Crystal & Space group & System & Method & Remark & Result \\
\hline
gaseous GaMeBr & - & name: bromo(methyl)gallium & ωB97M-V//ωB97X-D3(BJ) & not checked against measurements & ionisation energy (vertical) 7.98 eV; adiabatic ionisation energy 6.85 eV; electron affinity at the fixed neutral geometry 1.45 eV; adiabatic electron affinity Eea 2.00 eV; vertical detachment energy of the anion 2.39 eV \\
aqueous oxidation of the Si-Si bond of Si(BH3⁻)(SiH3)(OH)-SiH3 (a cluster model of silicon with boron) by HO2⁻ & - & 3 extra explicit H2O, [etchant] = 1 M, multistep oxidation pathway & ωB97M-V/SMD//B3LYP-D4 & this method missed its lab check; continuum solvation is poor at so high a charge & reactant-complex free energy at 25 °C, referenced to the free reactants 15.4 kJ/mol; Gibbs free energy of the first transition state (Si-O bond formation) relative to the separated reactants at 25 °C 37.2 kJ/mol; Gibbs energy of the uncleaved intermediate referenced to infinitely separated reactants at 25 °C 32.4 kJ/mol; G(TS2) − G(separated reactants) at 25 °C (TS2: Si–O formation, Si–Si and O–O cleavage) 59.9 kJ/mol; ΔGPC relative to isolated reactants (T = 25 °C) -509.5 kJ/mol \\
a-InGaO (In:Ga = 1:2) & - & O atom (bonded to 2 In and 1 Ga; 3.66 Å from the defect) at an O vacancy (charge +2; the missing O was bonded to 2 In and 2 Ga; nearest metals In at 2.1 Å, Ga at 2.4 Å, Ga at 2.5 Å, In at 2.5 Å and Ga at 3.6 Å) & r2SCAN & not checked against measurements; a learned potential made the glass; without the cell's charged background, about 0.2 eV higher per unit of positive charge; with the core hole its sign may differ & initial-state ΔBE(O 1s) vs. the O mean in the defect-free film -0.41 eV; initial-state ΔBE(O 1s) vs. the same atom without the defect 0.17 eV \\
extra In atom in OSG (SiCOH) with a CH3:Si ratio of 1:3 & - & charge state +1, averaged over cells & DD-PBE0 on r2SCAN geometries & not checked against measurements; the glass is a bond-switching model & energy barrier to migrate 10 Å from the most stable site 0.57 eV \\
bare Ru(0001) & - & full inhibitor layer of butylsilane (bound by SiH3(nBu) → SiC4H10* + H2), 1.57 nm² cell, 6.3 molecules per nm² & r2SCAN+rVV10 & some protons have moved & E_vac − EF 3.16 eV \\
freestanding Hf0.5Zr0.5O2 membrane with (101) faces and 8 cation layers, derived from the polar oIII polymorph (Pca2_1) & - & polar axis: c, ordering: alternate Hf/Zr planes, surface substitution: O → 2 F, count on each face: 3 per 37 Å² cell & LDA on r2SCAN+rVV10 geometries & not checked against measurements; includes the effect of the field from its faces' net charge & surface excess energy per unit area, averaged over the top and bottom surfaces and referenced to the crystal and free HF and H2O at 0 K -0.883 J m-2; E − E_ref (ref.: bulk monoclinic P21/c with isolated HF and H2O at 0 K) -210.1 meV per cation; E_sub per substitution of 2 F for one O on the pristine slab, using HF and producing H2O (negative when energetically favoured) -2.250 eV \\
alpha-quartz silica & P3221 & Ga–P defect pair (Ga_Si–P_Si), charge 0, atom: P with 4 O at 1.49 to 1.55 Å, part of the defect & PBEsol ΔSCF on r2SCAN geometries & such values missed their lab check, which had only other elements & P 2p core-level binding energy shift relative to substitutional P on the Si site in charge state +1 -1.39 eV \\
coincidence interface of Ru(0001) with TiN(001) & - & 16:11 supercell match, relative rotation 4.3°, with the strain (3.1% and -0.2%) applied to TiN & r2SCAN & an idealized interface & lowest formation energy of an interfacial Ru vacancy (against bulk Ru) 0.52 eV; lowest formation energy of an interfacial Ru interstitial (against bulk Ru) 3.90 eV \\